With PET-OMat, harmonic (on a structure that the potential relaxed and DFT didn't), we obtain for CsFeCrF7 (space group P21) a minimum optical mode frequency at Γ from a machine-learning force field (MLFF, imaginary modes negative) of 27 cm^-1, an ω$_{max}$(Γ) (MLIP, no LO-TO splitting) of 599 cm^-1, a lowest phonon frequency at cell-doubling wavevectors from a machine-learning potential (negative if imaginary) of 22 cm^-1, a most negative phonon frequency (MLIP, 0 if no imaginary modes) of 0 cm^-1, a highest phonon frequency from a machine-learned interatomic potential of 630 cm^-1 and a ⟨ω$_{ph}$⟩ (ML potential) of 256 cm^-1.